Simulation summary

Within CCSD(T)//ωB97X-D3(BJ), the loss of H⁻ from SiH(NH₂)₃ on gas-phase electron attachment to leave neutral Si(NH₂)₃ (remark: not checked against measurements) is found to have a thermochemical threshold energy at 0 K of 3.36 eV.